At the r2SCAN level, Cr3Si-type Nb3Os shows a formation energy of the most stable exchange antisite pair of 1.54 eV.

At the r2SCAN level, Mg3Pt3Zn2 (space group P6_3/mcm, No. 193) shows a total magnetic moment per atom of 0.0 Bohr magnetons per atom.

According to r²SCAN+rVV10, Ga2SiSe (space group I-42d, No. 122) has a ΔEf of -0.3 eV/atom.

At the r2SCAN level, Rb3AgSi4 (space group Pmmn, No. 59) shows a ΔEf of -0.1 eV/atom.

At the r²SCAN+U+rVV10 level, Ba2NiWO6 (barium nickel tungstate) (space group Fm-3m, No. 225) shows a ΔEf of -2.6 eV/atom.

At the r²SCAN+rVV10 level, ScF3 (scandium(III) fluoride) (space group P6/mmm, No. 191) shows a crystallographic density Dx of 2.39 g/cm³, a ΔE vs. competing phases of 20 meV per atom and an atomisation energy per atom of 5.98 eV/atom. When ScF3 (Pm-3m) is measured, the density is 2.5 g/cm³ and the cohesive energy is 5.86 eV per atom (heats of formation).

At the r2SCAN level, Zr4NbNi4P4 (space group I4/m, No. 87) shows a total magnetic moment per atom of 0.0 Bohr magnetons per atom.

According to r2SCAN, Tb2Ir2In(010) (space group C2/c, No. 15) has a surface energy of 1.2 J/m².